Simulation summary

Within AM05, Ge3As4 in P-43m, #215 is found to have a calculated band-gap energy of 0.15 eV.
GaAlNP in P3m1 was studied in LDA, where its calculated band-gap energy equals 0.00 eV.